Compound  Space group  System  Method  Remark  Result
NaCl-type AsIn  -  -3% [110] uniaxial strain  r²SCAN+D3(BJ)  -  density of states within about 0.2 eV of the Fermi level 0.509 states/eV per atom; mean Fermi velocity 7.998 10⁵ m/s; uniaxial stress, positive in tension -2.816 GPa
AsCoS  Pmn2_1  shear strain of +2.4% between the [010] and [001] directions  optB88-vdW  -  density of states within about 0.2 eV of the Fermi level 0.101 states/eV per atom; energy relative to the unstrained cell 3.164 meV/atom; shear stress 2.797 GPa
Co3Ru3TaW  P4mm  -  DFT (LDA)  -  density of states within about 0.2 eV of the Fermi level 0.858 states/eV per atom
Nb5Ni  Cmmm  under 20 GPa  DFT (r2SCAN)  -  density of states within about 0.2 eV of the Fermi level 0.854 states/eV per atom
CN2VZr2  Cm  -  DFT (LDA)  -  density of states within about 0.2 eV of the Fermi level 0.761 states/eV per atom
CaLa2NSn  P4/mmm  -  rev-vdW-DF2  -  density of states within about 0.2 eV of the Fermi level 0.429 states/eV per atom
Ti2C  R-3m  -  LAK  -  density of states within about 0.2 eV of the Fermi level 0.689 states/eV per atom; mean Fermi velocity 2.963 10⁵ m/s; energy relative to the Fd-3m structure 16.79 meV/atom
AlInPdRu  F-43m  -  WC  -  density of states within about 0.2 eV of the Fermi level 0.437 states/eV per atom; mean Fermi velocity 4.904 10⁵ m/s
GaAl3N3As  Cm  at 6 GPa  DFT (LDA)  -  density of states within about 0.2 eV of the Fermi level 0.087 states/eV per atom
P2Pd2Y  P4/mmm  -  DFT (PBEsol)  -  density of states within about 0.2 eV of the Fermi level 0.426 states/eV per atom; shear modulus (Hill average) 41.62 GPa; Young's modulus (Hill average) 113.7 GPa; elastic constant C11 214.1 GPa; elastic constant C12 95.55 GPa; elastic constant C13 101.6 GPa
rutile-type O2W  -  under biaxial strain of -1% in the (100) plane  HSEsol+SOC  -  density of states within about 0.2 eV of the Fermi level 0.160 states/eV per atom
C3TiVW  P3m1  -  hybrid DFT (HSE06)  -  density of states within about 0.2 eV of the Fermi level 0.351 states/eV per atom
Mg2ZrIn  P4/mmm  -  hybrid DFT (HSE06)  -  density of states within about 0.2 eV of the Fermi level 0.381 states/eV per atom; mean Fermi velocity 5.554 10⁵ m/s; shear modulus (Hill average) 48.56 GPa; Young's modulus (Hill average) 118.5 GPa; elastic constant C11 117.1 GPa; elastic constant C12 65.87 GPa
Cu2IrZn  P4/mmm  -  AM05  -  density of states within about 0.2 eV of the Fermi level 0.487 states/eV per atom; mean Fermi velocity 5.085 10⁵ m/s
NbW  Pm-3m  -  r²SCAN+D3(BJ)  -  density of states within about 0.2 eV of the Fermi level 0.613 states/eV per atom; mean Fermi velocity 7.943 10⁵ m/s; Drude plasma energy (mean over directions) 8.368 eV; resistivity times mean free path, ρλ (mean over directions) 6.740 10⁻¹⁶ Ω m²; energy relative to the Cmmm structure 6.37 meV/atom
Al4Ga2YZn  P4/mmm  -  DFT (LDA)  -  density of states within about 0.2 eV of the Fermi level 0.452 states/eV per atom
AlLuOY2  P4/mmm  under 15 GPa  optB86b-vdW  -  density of states within about 0.2 eV of the Fermi level 0.475 states/eV per atom
MoS3TaTe  P3m1  under biaxial strain of +2% in the (0001) plane, other dimensions fixed  rVV10  doubtful: two programs disagree under rVV10  density of states within about 0.2 eV of the Fermi level 0.488 states/eV per atom
C2GaGeV4  P-6m2  -  DFT (r2SCAN)  -  density of states within about 0.2 eV of the Fermi level 0.503 states/eV per atom
Au2BaCu3  P6/mmm  -  DFT (r2SCAN)  -  density of states within about 0.2 eV of the Fermi level 0.377 states/eV per atom; Drude plasma energy (mean over directions) 5.380 eV; Drude plasma energy (in the basal plane) 4.197 eV; Drude plasma energy (along c) 7.183 eV; resistivity times mean free path, ρλ (mean over directions) 13.55 10⁻¹⁶ Ω m²; resistivity times mean free path, ρλ (in the basal plane) 20.55 10⁻¹⁶ Ω m²
Ni2Zn2Ge  P-3m1  -  r²SCAN-L  doubtful: the average over energy may be far from the value at the Fermi level itself, and can even change the other way  density of states within about 0.2 eV of the Fermi level 0.452 states/eV per atom
La2Rh  R-3m  -  hybrid DFT (HSE06)  -  density of states within about 0.2 eV of the Fermi level 0.895 states/eV per atom; mean Fermi velocity 3.779 10⁵ m/s
AlAsGaN  P222_1  -  DFT (r2SCAN)  doubtful: the average over energy may be far from the value at the Fermi level itself, and can even change the other way  density of states within about 0.2 eV of the Fermi level 0.146 states/eV per atom
CoGeTi  P-62m  -  WC  doubtful: the average over energy may be far from the value at the Fermi level itself, and can even change the other way  density of states within about 0.2 eV of the Fermi level 0.812 states/eV per atom
Ge3Rh5  Cmmm  -  DFT (r2SCAN)  -  density of states within about 0.2 eV of the Fermi level 0.393 states/eV per atom
D022 VPd3  I4/mmm  -  WC  -  density of states within about 0.2 eV of the Fermi level 0.845 states/eV per atom; mean Fermi velocity 2.880 10⁵ m/s; spin polarisation near the Fermi level 30.28 %; largest spin moment on one atom 0.508 μB
Nb3Ir5  Amm2  -  DFT (LDA)  -  density of states within about 0.2 eV of the Fermi level 0.662 states/eV per atom
Ge2HfPt  P4/nmm  -  DFT (LDA)  -  density of states within about 0.2 eV of the Fermi level 0.476 states/eV per atom
Rh2Sb  P6_3/mmc  -  hybrid DFT (HSE06)  -  density of states within about 0.2 eV of the Fermi level 0.439 states/eV per atom
CuW4  I4/mmm  -  DFT (PBEsol)  -  density of states within about 0.2 eV of the Fermi level 0.883 states/eV per atom; shear modulus (Hill average) 111.0 GPa; Young's modulus (Hill average) 294.8 GPa; elastic constant C11 400.1 GPa; elastic constant C12 245.2 GPa; elastic constant C13 208.2 GPa
Mg2Ni  I4/mcm  -  WC  doubtful  density of states within about 0.2 eV of the Fermi level 0.333 states/eV per atom
CaGeN  P4/nmm  -  DFT (LDA)  -  density of states within about 0.2 eV of the Fermi level 0.177 states/eV per atom